| crystal | symmetry | theory | frequency of the strongest Raman-active phonon [cm^-1] | area percentage of the strongest Raman peak | Raman scattering efficiency of the most intense mode [×10⁻⁹ per cm per sr] | summed Raman efficiency ΣS_i (all peaks) [×10⁻⁹ per cm per sr] | orientationally averaged clamped-ion permittivity |
|---|---|---|---|---|---|---|---|
| Ba3In(BO3)3 | R-3 | DFT (r2SCAN) | 331 | 15 | 23 | 160 | 3.24 |
| tetragonal Ba2HfTiO6 | P4mm, #99 | DFT (r2SCAN) | 572 | 33 | 270 | 820 | 4.77 |
| orthorhombic CaAl2SiN4 | Pmn2_1, #31 | DFT (r2SCAN) | 497 | 12 | 16 | 130 | 4.43 |
| wadsleyite (Mg2SiO4) | Imma | DFT (r2SCAN) | 916 | 38 | 17 | 44 | 2.87 |